First-principles data

compound & space group & case & functional & remark & result \\
\hline
triclinic Ca4MnO8Ti & P-1 & - & a learned potential, Reuss's bound at 300 K, on a structure that the potential relaxed and DFT didn't & - & Reuss bulk modulus at 300 K from a machine-learning interatomic potential 147.9 GPa \\
orthorhombic Hf2PbZr & Cmcm & gap: HSE06 & an index that was given by hand & with an index that was given by hand & best focus (BF) difference between two pitches on the photomask 11.4 nm; absorber thickness for OD = 3 at λ = 193 nm 53 nm; contrast for dense lines and spaces on the mask 92.6 %; Re(ñ) of the film at 193 nm 1.20; film k at 193 nm 2.10 \\
tetragonal HoIrSi3 & I4mm & (101) slab & r2SCAN meta-GGA & - & surface formation energy 1.38 J m-2 \\
RbSeO2F & Pnma & - & PBE0 & - & formation energy -1.55 eV atom⁻¹ \\